Computed values

| Formula | Symmetry | System | Functional | Remark | Result | experimental value |
|---|---|---|---|---|---|---|
| tetragonal CuAgV3 | I4mm, #107 | - | r2SCAN meta-GGA | - | ρ$_{calc}$ 7.887 g cm⁻³; average nearest-neighbor distance 2.566 angstrom; unit-cell parameter a 3.042 angstrom; lattice parameter c 14.75 angstrom; average distance from the Ag site to its 14 nearest neighbors 2.841 angstrom | - |
| NaAlAsH | P63mc | - | HSE06 hybrid DFT | - | E$_{f}$ -0.52 eV/atom | - |
| ScMg$_{4}$Sr | No. 216 | - | DFT (PBEsol) | - | bulk modulus 36 GPa | - |
| Al$_{7}$Rh | No. 123 | - | PBEsol+DMFT | - | largest screened d-shell local moment in the paramagnetic phase 0.032 μB; max. d-shell μ$_{inst}$ 1.122 μB; effective mass enhancement 1.014 | - |
| Ti$_{4}$B$_{3}$C | No. 8 | - | DFT (PBEsol) | doubtful: the cell and its end members may not have kept one structure | ΔE$_{mix}$ vs. Cmcm TiB and Cmcm TiC 46.92 meV per atom | - |
| ordered Cd$_{0.8}$Zn$_{0.2}$S$_{0.2}$Te$_{0.8}$ | No. 160 | - | Stillinger-Weber (force field) | - | isotropic shear modulus μ (Hill approximation) 22.48 GPa; VRH Young's modulus 58.32 GPa; c$_{11}$ 82.00 GPa; c$_{12}$ 33.65 GPa; c$_{13}$ 29.85 GPa; c$_{33}$ 81.43 GPa | - |
| NaGeSb | No. 156 | - | DFT (PBEsol) | without LO-TO splitting | top zone-centre optical mode 222 cm-1 | - |
| Ta2NbSi2 | P4/mbm | - | DFT-LDA | doubtful: it includes the strain energy of another functional's geometry | E$_{f}$ -0.62 eV/atom | - |
| BiCuO$_{2}$ | No. 12 | - | DFT (PBEsol) | - | electron band mass 0.32 m_e | - |
| ZnCuNiMg | No. 216 | at 5 gigapascals | HSE06 hybrid DFT | - | N(E) within ~0.2 eV of E$_{F}$ 0.307 states/eV per atom; average v$_{F}$ 10.65 10⁵ m/s | - |
| CuCsClBr | No. 63 | - | BEEF-vdW | - | volume per atom 32.9 Å3/atom | - |
| BiSbSe$_{3}$ | No. 11 | - | DFT (PBEsol) | - | calculated energy band gap 0.35 eV | - |
| Nb5Ir | Cmmm | - | r2SCAN meta-GGA | - | lowest optical phonon frequency at Γ (imaginary shown as negative) 128.2 cm-1 | - |
| ordered Hf$_{0.5}$Zr$_{0.25}$Ti$_{0.25}$SSe | No. 12 | - | HISS | - | calculated minimum direct band gap 1.255 eV | - |
| Cu3Au-type Pt$_{3}$Hf | - | - | optB88-vdW | - | lowest optical phonon frequency at Γ (imaginary shown as negative) 106.4 cm-1 | - |
| GaNi$_{2}$Mg | No. 123 | fixed MgPd$_{2}$Ga cell | r2SCAN meta-GGA | - | average nearest-neighbor distance 2.691 angstrom; average distance from the Ni site to its 12 nearest neighbors 2.795 angstrom | - |
| HfBa$_{2}$S$_{4}$ | No. 139 | - | optPBE-vdW | - | E$_{f}$ -2.16 eV/atom | - |
| PbZnAg$_{2}$Te$_{4}$ | No. 121 | at 2 gigapascals | WC | - | N(E) within ~0.2 eV of E$_{F}$ 0.329 states/eV per atom | - |
| ordered In$_{0.4}$Ga$_{0.2}$Al$_{0.4}$Sb | No. 160 | at 1 gigapascals | GAM | - | lowest optical phonon frequency at Γ (imaginary shown as negative) 25.76 cm-1 | - |
| MgPdO3 | R-3 | - | PET-OMat-S (machine-learned potential) | - | bulk modulus 153 GPa | - |
| AlMo$_{4}$MgC$_{2}$ | No. 187 | - | MACE-MPA-0 (machine-learned potential) | - | E$_{f}$ -0.07 eV/atom | - |
| MgGa2SnO6 | P-3m1 | - | r2SCAN+D3(BJ) | - | unit-cell parameter a 3.135 angstrom; lattice parameter c 13.55 angstrom; ρ$_{calc}$ 5.450 g cm⁻³; average nearest-neighbor distance 1.922 angstrom | - |
| cooperite (platinum monosulfide) | - | -4.5% equibiaxial strain in (100), other strain components zero | M11 | - | calculated minimum direct band gap 6.461 eV | PtS (tetragonal, B17, P42/mmc): band gap = 0.64 eV (polycrystal, thermal gap, p-type) |
| zinc-blende beryllium selenide | No. 216 | shear strain of +4.5% between the [001] and [110] directions | PET-OMat-S (machine-learned potential) | - | direction-averaged lattice contribution to the thermal conductivity at room temperature 96.42 W m-1 K-1; average lattice thermal conductivity of the isotopically pure crystal at room temperature 218.9 W m-1 K-1 | - |
| AgTi | No. 51 | biaxially strained by +1.2% in the (010) plane | HSE06 hybrid DFT | - | net spin moment 0.74 μB per atom | - |
| cinnabar (mercuric sulfide) | No. 154 | biaxially strained by +2% in the (0001) plane | r2SCAN+D3(BJ) | doubtful: two programs disagree under rev-vdW-DF2 | unit-cell parameter a 4.268 angstrom | unstrained HgS (cinnabar, P3121): a = 4.146, c = 9.497 Å |
| ordered Sc$_{0.25}$Ga$_{0.25}$Al$_{0.5}$N | No. 111 | - | HSE06 hybrid DFT | - | calculated energy band gap 4.32 eV | - |
| RuW$_{2}$Ta$_{3}$ | No. 156 | - | r2SCAN meta-GGA | - | N(E) within ~0.2 eV of E$_{F}$ 0.457 states/eV per atom; direction-averaged Drude plasma frequency 5.294 eV; ħω_p,ab 5.430 eV; intraband plasma energy for polarisation parallel to the c axis 5.010 eV; (ρλ)_avg over directions 12.05 10⁻¹⁶ Ω m²; resistivity–mean free path product in the basal plane 11.67 10⁻¹⁶ Ω m² | - |
| InRuSc$_{2}$ | No. 123 | at 1 gigapascals | DFT-LDA | doubtful; without LO-TO splitting | top zone-centre optical mode 301 cm-1 | - |
| ZnRh2NiC | P4/mmm | - | DFT (PBEsol) | without LO-TO splitting | top zone-centre optical mode 619 cm-1 | - |
| InAl3BAs5 | R3m | - | r2SCAN meta-GGA | - | volume per atom 22.2 Å3/atom | - |
| BaVN3 | Cmcm | - | r2SCAN meta-GGA | - | N(E) within ~0.4 eV of E$_{F}$ 0.173 states/eV per atom | - |